Calculated properties

| Compound | Functional | Remark | Result |
|---|---|---|---|
| H in Rh with 8 ppm of Ir impurities (+1.2 GPa, 135 °C) | LDA | positive pressure is hydrostatic tension | migration barrier ΔEm 0.549 eV; binding energy to the trapping centre -0.00780 eV; log10(D_app [m²/s]) -13.10; log10 of the apparent Sieverts' law constant in mol/(m³ Pa^0.5) 0.387 |
| H in Pd (100 ppm vacancies, 160°C) | DFT-PBE | - | migration barrier ΔEm 0.251 eV; binding energy to the trapping centre 0.150 eV |
| H in Cu with 50 ppm of Ti impurities (−1.5 GPa, 141 °C) | LDA | positive pressure is hydrostatic tension | migration barrier ΔEm 0.418 eV; binding energy to the trapping centre 0.120 eV; log10(D_app [m²/s]) -11.42; log10 of the permeation coefficient in mol/(m·s·√Pa) -14.13 |